Calculated properties

| Formula | Space group | Functional | Result |
|---|---|---|---|
| InB4P3Sb2 | Cm | DFT (LDA) | DOS within ~0.4 eV of E<sub>F</sub> 0.104 states/eV per atom |
| Fe<sub>5</sub>Co<sub>3</sub>Ni<sub>2</sub> | C2/m | MACE-MPA-0 (machine-learned potential) | bulk modulus B 189 GPa |